Simulation summary

Formula, Symmetry, Case, Method, Surface energy [J/m2]
ZrGa3(100) slab, I4/mmm, 7.8 Å film, PET-OMat-S (machine-learned potential), 1.4